Simulation summary

According to GGA-PBEsol, BaTaRuAs2 (space group I-4m2) has an E_f of -0.66 eV/atom.